DFT results

* OH-passivated Si(111) with one OH per outermost Si atom, etch step (*Si)3Si(OH) + H2O(g) → (*Si)2Si(OH)2 + *SiH (H2O breaking the Si-Si back bond), 1.15 nm² supercell: r2SCAN+rVV10 (remark: its k-points omit Γ, so the gap may be too wide) position of the slab's highest filled level prior to reaction, with the vacuum level set to zero -4.56 eV, lowest unoccupied orbital energy of the initial slab on the absolute vacuum scale -3.26 eV
* CrF<sub>3</sub>(01-12) at its fivefold site, reaction CrCl* + F* + HCl(g) → CrCl2* + HF(g) at a top Cr atom (originally bonded to 5 F), surface unit cell of 1.27 nm²: rev-vdW-DF2//r2SCAN+rVV10 (remark: not checked against measurements; a state may be metastable; its electronic state is in doubt) reaction energy of the ligand's uptake 0.13 eV